Computed values

compound; system; theory; remark; result
O/H:Ge(100)-(2×1) (one H on every dimer atom, 0.8 O nm⁻²); lateral cell area of 1.28 nm²; HSE06//r2SCAN+rVV10; r2SCAN+rVV10 missed its lab check on level shifts; "E_HOMO of the slab's top half (vs. vacuum level) -5.12 eV; LUMO energy of the top half of the slab with respect to the vacuum level -3.36 eV"
OH/H₂O-terminated AlN(0001) (3:1, one ligand on every top Al) after HCl adsorption at 8.0 nm⁻²; lateral cell area of 1.00 nm²; HSE06//r2SCAN+rVV10; "a rebuilt layer, which a real surface needn't reach; the polar slab has an unscreened field; the starting surface has a lower form"; E_HOMO of the slab's top half (vs. vacuum level) -8.00 eV